DFT results

Crystal  Method  Electron barrier [eV]
RuAl(110)/CaO(001) stack  r2SCAN+rVV10 with HSE06 band edges  2.26